{"formula": "rhombohedral GaIn3Sb4", "sg": "No. 166", "xc": "PBEsol", "softest optical mode frequency at q = 0 (negative if unstable) [cm-1]": 41.08}
{"formula": "tetragonal Zn2Sr2OSe2F2", "sg": "No. 139", "xc": "SevenNet-l3i5 (machine-learned potential)", "C44 [GPa]": 22.71, "ν (Hill average)": 0.327, "vL (polycrystal) [km s⁻¹]": 4.329, "transverse elastic wave velocity in the polycrystal [km s⁻¹]": 2.196, "θD from elastic constants [K]": 278.9}
{"formula": "tetragonal Al5GaP6", "sg": "No. 115", "case": "at 2 GPa", "xc": "evGW@r2SCAN", "calculated bandgap [eV]": 2.5}
{"formula": "orthorhombic silver sulfide", "sg": "No. 63", "xc": "PBEsol", "bulk modulus K [GPa]": 33}
{"formula": "monoclinic LaAcCs2Se2S2", "sg": "No. 10", "xc": "PBEsol", "bulk modulus K [GPa]": 35}
{"formula": "rhombohedral IrV3Zr2", "sg": "No. 166", "xc": "vdW-DF-cx", "near-Fermi-level density of states (DOS, window half-width ≈ 0.2 eV) [states/eV per atom]": 0.684}
{"formula": "SrZnAg", "sg": "P-6m2", "case": "on the lattice of SrAuAg", "xc": "HSE06", "calculated bandgap [eV]": 0.0}
{"formula": "rhombohedral ZnMgO2", "sg": "No. 160", "case": "+1% biaxial strain in the (0001) plane", "xc": "LDA", "volume per atom [Å³/atom]": 12}
{"formula": "monoclinic SnGe5P6", "sg": "No. 8", "case": "at 3 GPa", "xc": "SCAN+rVV10", "calculated bandgap [eV]": 0.0}
{"formula": "NbTaMo4", "sg": "P3m1", "xc": "PET-MAD-S 1.6 (machine-learned potential)", "formation energy [eV atom⁻¹]": -0.1}
{"formula": "CdZn3O4", "sg": "P-4m2", "case": "+1% uniaxial strain along [001], other dimensions held", "xc": "HSE06", "remark": "without LO-TO splitting", "maximum zone-center phonon frequency (no LO-TO splitting) [cm-1]": 544}
{"formula": "hexagonal Au2Nb", "sg": "No. 191", "xc": "PBEsol", "softest optical mode frequency at q = 0 (negative if unstable) [cm-1]": 56.53}
{"formula": "triclinic LiSe3S5", "sg": "No. 1", "xc": "rVV10", "average distance from S to the nearest atom [angstrom]": 2.025}
{"formula": "cubic Lu2CaO4", "sg": "No. 227", "xc": "PET-OMat-S+D3(BJ) (machine-learned potential)", "vL (polycrystal) [km s⁻¹]": 5.021, "transverse elastic wave velocity in the polycrystal [km s⁻¹]": 2.460, "θD from elastic constants [K]": 335.5}
{"formula": "Hf2N2Se", "sg": "P63/mmc", "xc": "LDA", "remark": "without LO-TO splitting", "maximum zone-center phonon frequency (no LO-TO splitting) [cm-1]": 641}
{"formula": "CrTiSi3C5", "sg": "P3m1", "xc": "HSE06", "maximum local spin moment [μB]": 2.354}
{"formula": "KNa2As", "sg": "Immm", "xc": "HSE06", "calculated bandgap [eV]": 1.2}
{"formula": "MgCdZn3S5", "sg": "R3m", "case": "+2% uniaxial strain along [1-100]", "xc": "LDA", "calculated bandgap [eV]": 1.4}
{"formula": "LiNbO3-type magnesium titanate", "sg": "No. 161", "case": "+1% biaxial strain in the (10-10) plane", "xc": "r2SCAN", "E_strain [meV per atom]": 1.981, "average of the two in-plane principal stresses (tension taken as positive) [GPa]": 3.069}
{"formula": "AlBN2", "sg": "Pm", "case": "-1% uniaxial strain along [100]", "xc": "LDA", "remark": "doubtful: it relaxed to a cell whose proportions differ from the given one's by over 8%", "softest optical mode frequency at q = 0 (negative if unstable) [cm-1]": 265.1}
{"formula": "monoclinic CaSbO2Cl", "sg": "No. 11", "xc": "r2SCAN+D3(BJ)", "low-frequency dielectric constant": 12}
{"formula": "hexagonal Ni2W", "sg": "No. 191", "xc": "HSE06", "bulk modulus K [GPa]": 280}
{"formula": "Sc2Si", "sg": "P63/mmc", "xc": "PBEsol", "remark": "without LO-TO splitting", "maximum zone-center phonon frequency (no LO-TO splitting) [cm-1]": 328}
{"formula": "Ta2Ru3Al", "sg": "Cmmm", "xc": "PBEsol", "room-temperature resistivity [μΩ·cm]": 68}
{"formula": "tetragonal Ga6PdCe", "sg": "No. 123", "xc": "PBEsol", "volume per atom [Å³/atom]": 18}
{"formula": "tetragonal In3AgRh2", "sg": "No. 123", "xc": "r2SCAN", "formation energy [eV atom⁻¹]": -0.3}
{"formula": "rhombohedral IrKS2", "sg": "No. 160", "xc": "PBEsol", "bulk modulus K [GPa]": 77}
{"formula": "monoclinic GeBiTe2Se", "sg": "No. 5", "case": "-0.5% biaxial strain in the (001) plane", "xc": "HSE06+D3(BJ)", "volume per atom [Å³/atom]": 30}
{"formula": "HfZrZnIn", "sg": "P4mm", "xc": "PET-OMAD-S (machine-learned potential)", "formation energy [eV atom⁻¹]": -0.3}
{"formula": "tetragonal NiTi2Si", "sg": "No. 123", "case": "on the lattice of V2NiSi", "xc": "rev-vdW-DF2", "net magnetization [μ_B/atom]": 0.0}
{"formula": "orthorhombic In2AlBaGe", "sg": "No. 44", "xc": "r2SCAN", "near-Fermi-level density of states (DOS, window half-width ≈ 0.2 eV) [states/eV per atom]": 0.290, "unscreened plasma energy averaged over polarisation directions [eV]": 4.160, "direction-averaged ρλ [10⁻¹⁶ Ω m²]": 25.10}
{"formula": "tetragonal GaInIr2", "sg": "No. 123", "xc": "MS-PBEl", "volume per atom [Å³/atom]": 15}